Computed values

[DFT-HSE06] V_O near the SiO2/polar-face 4H-SiC interface (model 3), 3.2 Å into a-SiO2 from interface 1, SiO2/4H-SiC(0001) (Si face), 2 Si neighbors (remark: one site in one model; this method missed its lab check): Fermi contact coupling of 29Si at the atom carrying the most spin, charge state -1 = -981.9 MHz